Calculated properties

## rutile (titanium dioxide), Zn_{Ti} defect
DFT (r2SCAN) results
net atomic charge of Zn from Bader analysis, defect charge state 0: 1.42 e